Calculated properties

Q: What does DFT (PBEsol) give for ordered Cd0.5Hg0.5GaAlTe4 in C2?
A: The crystal density is 5.746 g/cm3, the nearest-neighbor distance averaged over all atoms is 2.659 angstrom, the lattice parameter a is 8.630 angstrom, the cell length b is 11.84 angstrom, the lattice parameter c is 8.641 angstrom and the β (conventional cell) is 90.02 deg.

Q: What does HSE06@PBE give for tetragonal cesium hydrogen fluoride in I4/mcm?
A: The calculated maximum bandgap in the neighbourhood of the Fermi energy is 8.596 eV and the calculated highest occupied to lowest unoccupied eigenvalue gap is 8.596 eV.

Task: estimate the DFT (PBE) result for a tin atom occupying an aluminum lattice site (next to 1 Al and 3 Te) in a sheet of ordered AlTe0.5Se0.5 (substituted fraction x = 1/18).
Answer: max. atomic spin moment ms 0.036 μB

Task: estimate the PBE+D3(BJ) result for a neutral sulfur vacancy in ordered WS0.5Se1.5 in P3m1 (24-site supercell, all Δμ = 0 relative to the elemental phases).
Answer: defect formation energy 3.79 eV

Q: What does LAK give for Na6AsPS8 in P-4?
A: The calculated maximum bandgap in the neighbourhood of the Fermi energy is 2.455 eV and the calculated highest occupied to lowest unoccupied eigenvalue gap is 2.455 eV.

Task: estimate the SevenNet-0+D3(BJ) (machine-learned potential) result for W3S4Se2 in Cm.
Answer: modulus of rigidity (Hill average) 26.35 GPa, Young's modulus E in the Hill approximation 70.27 GPa and polycrystalline Poisson's ratio ν (Hill average) 0.334

Q: What does DFT (PBEsol) give for a sulfur atom occupying a nitrogen lattice site (site 3 of 4) in ordered ZnGe0.5Si0.5N2 in Pc (12.5% S doping)?
A: The lattice parameter a is 5.224 angstrom, the cell length b is 6.575 angstrom, the lattice parameter c is 5.478 angstrom, the average bond length at the dopant site (4 nearest neighbors) is 2.312 angstrom and the ΔV/V (per-atom volumes) is 8.989 %.

Task: estimate the optB88-vdW result for a (010)-oriented ordered Mg0.5Zn0.5O surface in Cm (5.0 Å slab) (remark: doubtful: it includes the strain energy of another functional's geometry).
Answer: γ_surf 1.54 J/m^2

Task: estimate the DFT (PBE) result for an atomically thin sheet of VCr3O4Br4 (remark: doubtful).
Answer: work function 5.17 eV

Q: What does DFT (PBE) give for a neutral Se-on-S antisite (site 2 of 3) in Pt3TeS3Se2 in Cm (27-atom cell) (remark: doubtful)?
A: The N(E) within ~0.4 eV of EF is 0.230 states/eV per atom.

Q: What does DFT (PBE) give for a neutral Li interstitial in GeSi4 in Cm (30-atom cell)?
A: The largest host-atom relaxation distance is 0.099 angstrom.

Task: estimate the DFT (PBE) result for a neutral titanium vacancy (site 2 of 2) in KLaTi2O6 in Cm (30-site supercell, all Δμ = 0 relative to the elemental phases).
Answer: defect formation energy 14.17 eV